First-principles data

Formula, Symmetry, System, Method, Remark, Result, experiment
HfTiNbN3, Imm2, "(010) surface, 8.7 Å film", PBEsol, -, surface energy 1.62 J/m², -
Ni3PtGeSi3, "Pm, monoclinic", -, PBEsol, doubtful: it includes the strain energy of another functional's geometry, formation energy -0.54 eV per atom, -
RuNiGeSi, "P21, monoclinic", -, PBE, doubtful, density of states within about 0.2 eV of the Fermi level 0.165 states/eV per atom, -
In, Im-3m, "(111) surface, 9.7 Å film", r²SCAN, doubtful, density of states within about 0.2 eV of the Fermi level 0.418 states/eV per atom, -
TiGeN2O, "Cm, monoclinic", -, r²SCAN, -, calculated widest gap near the Fermi level 2.529 eV; calculated gap between filled and empty levels 2.529 eV, -
Zn2InGa3Te8, C2, -, PET-MAD-S 1.6 (machine-learned potential), -, volume 31.4 Å³ per atom, -
Cr2CO, "P-6m2, hexagonal", -, PBE, doubtful, bulk modulus 290 GPa, -
ordered W0.5Mo0.5Si2, "Pmmn, orthorhombic", -, LDA, -, density of states within about 0.4 eV of the Fermi level 0.130 states/eV per atom, -
CuPt-ordered InP0.5As0.5, "R3m, rhombohedral", "(11-20)-oriented surface, thickness t = 6.3 Å", PBEsol, -, electron affinity 4.61 eV, -
Ti3GaAl2, "P2/m, monoclinic", -, LDA, -, density of states within about 0.2 eV of the Fermi level 0.882 states/eV per atom, -
NbTe2, -, sheet, PBE, -, work function 5.02 eV, -
HfZrS4, P2/m, -, HSE06@PBE, -, calculated smallest direct gap 1.821 eV, -
rhombohedral LiNbO3, "R3c, rhombohedral", "(11-20)-oriented surface, thickness t = 7.8 Å", r²SCAN, -, electron affinity 4.13 eV, LiNbO3 (R3c): electron affinity = 1.5 eV
TiMoC, "P3m1, trigonal", -, PBE, -, density of states within about 0.4 eV of the Fermi level 0.608 states/eV per atom, -
La2Y3LuO9, "Cm, monoclinic", "neutral Y vacancy defect (site 2 of 3), cell size N_atoms = 30", PBE, -, mean outward shift of the defect site's first shell of neighbours 0.266 Å; largest shift of a host atom 0.557 Å, -
LuInO3, "C2/m, monoclinic", -, MACE-MPA-0 (machine-learned potential), -, formation energy -2.71 eV per atom, -